Calculated properties

HSE06+D3 run on InSb3Te6 [R3m] finished: density = 6.93 g/cm³, energy above competing phases = 4 meV/atom
r²SCAN run on Fe4 Mn1 Ti1 [F-43m, No. 216] finished: volume = 12.9 Å³ per atom
r²SCAN run on Ca23 Ge4 O32 Te1 [Amm2, No. 38] finished: volume = 14.0 Å³ per atom
r2SCAN+rVV10 run on Mo1 O12 Y6 [R-3, No. 148], (21-31) facet finished: surface energy = 1.14 J/m²
r²SCAN run on Al3 Pd2 Sm1 [P6/mmm, No. 191] finished: shear modulus = 68 GPa, Young's modulus = 172 GPa
r²SCAN run on Hf6FePb2 [P-62m], (10-10) surface (remark: on (10−10), with the saddle 0.77 eV below the gas) finished: barrier to splitting gaseous H2O in r2SCAN = 0.00 eV
r2SCAN+rVV10 run on As1 In4 Te3 [I4/mmm, No. 139] finished: formation energy = -0.33 eV per atom
r²SCAN run on Ga1 Sc2 Te1 [C2/m, No. 12] finished: shear modulus = 30 GPa, Young's modulus = 77 GPa
G0W0@r2SCAN run on LiCN [Pnma] finished: calculated band gap by G0W0 = 10.22 eV
r²SCAN run on C2 Ga1 Ta4 [Cmcm, No. 63] finished: shear modulus = 113 GPa, Young's modulus = 294 GPa
r²SCAN run on Ca1 Mg6 Y1 [P4/mmm, No. 123] finished: volume = 25.1 Å³ per atom
r²SCAN run on K2 Se2 Te1 [Cmc21, No. 36] finished: electronic permittivity by r2SCAN = 7.64